Computed values

r²SCAN predicts that H at the Σ = 9 (114)[1-10] symmetric tilt grain boundary in fcc Ir (solute in interstitial positions, 0.8 per nm² of boundary area) (remark: a lower structure may exist) has a minimum H–Ir separation of 1.74 angstrom, a Bader charge on the hydrogen solute of -0.07 e and an additional expansion perpendicular to the boundary plane vs. the clean boundary of 0.02 angstrom.